Formula  Symmetry  Functional  Result
SrCuBi2  P4/nmm, #129  r2SCAN+rVV10  lightness (L*) 66; a* value 23; CIE 1976 b* coordinate 0.00; C*_ab 23
Cu4Au  I4/m, #87  DFT (r2SCAN)  unscreened Drude plasma energy 8.31 eV; smallest eigenvalue of the unscreened plasma frequency tensor 8.15 eV; plasmonic FOM (−Re ε/Im ε) at 633 nm 1.1; solar absorptance α_s (opaque) 21 %; luminous transmittance of a 10 nm thick film 39 %; width of the photon-energy range with hyperbolic dispersion 0.00 eV
TbIrGe  Pnma  DFT (r2SCAN)  electric field gradient V_zz at Ge 4.22 ×10²¹ V/m²; asymmetry parameter of the electric field gradient at Ge 0.38; Ge quadrupolar coupling magnitude 20.0 MHz; highest NQR transition frequency for Ge 3.30 MHz
WFePt4  P4/mmm, #123  DFT (r2SCAN)  size of the spin moment per iron atom with spin-orbit interaction included 3.33 μ_B
Mg2RuIrSn4  Amm2, #38  DFT (r2SCAN)  11 component of the elastic stiffness tensor in Voigt notation 164 GPa; 12 component of the elastic stiffness tensor in Voigt notation 84.7 GPa; 13 component of the elastic stiffness tensor in Voigt notation 69.2 GPa; 22 component of the elastic stiffness tensor in Voigt notation 129 GPa; 23 component of the elastic stiffness tensor in Voigt notation 74.2 GPa; 33 component of the elastic stiffness tensor in Voigt notation 169 GPa
RbNaLiSb  R3m, #160  r2SCAN+rVV10  E_f -0.6 eV/atom
PbLa3O6  R-3, #148  DFT (r2SCAN)  electron effective mass for density of states calculations 1.7 m_e; 300 K effective density of conduction-band states N_C 5.5e+19 cm^-3; energy offset of the second conduction band from the first 1.10 eV; m_h 8.0 m_e; m_dh* 13 m_e; valence band effective density of states N_v at room temperature 1.1e+21 cm^-3
CaNi(CO3)2  R-3, #148  r2SCAN+U  ratio of bulk modulus to shear modulus 2.30; compressional wave velocity 7.07 km s⁻¹; shear wave velocity 3.71 km s⁻¹; average sound velocity 4.14 km s⁻¹; θ_D 563 K; κ_ph,min 1.7 W m⁻¹ K⁻¹
Hg2In2ZrCl6  C2/m, #12  r2SCAN+rVV10  effective mass of electrons in the layer plane 0.28 m_e; electron effective mass for density of states calculations 0.76 m_e; 300 K effective density of conduction-band states N_C 1.7e+19 cm^-3; energy offset of the second conduction band from the first 0.46 eV; m_h 0.44 m_e; in-plane hole effective mass 0.31 m_e
Hf4GeSi  P4/mcc  DFT (r2SCAN)  11 component of the elastic stiffness tensor in Voigt notation 267 GPa; 12 component of the elastic stiffness tensor in Voigt notation 86.0 GPa; 13 component of the elastic stiffness tensor in Voigt notation 79.2 GPa; 33 component of the elastic stiffness tensor in Voigt notation 277 GPa; 44 component of the elastic stiffness tensor in Voigt notation 123 GPa; 66 component of the elastic stiffness tensor in Voigt notation 91.7 GPa
NiAl2Cl8  C2/c, #15  hybrid DFT (HSE06)  calculated band gap E_g 4.3 eV
TaNb2Zn  P4mm, #99  DFT (r2SCAN)  lightness (L*) 81; a* value 1; CIE 1976 b* coordinate 4; C*_ab 4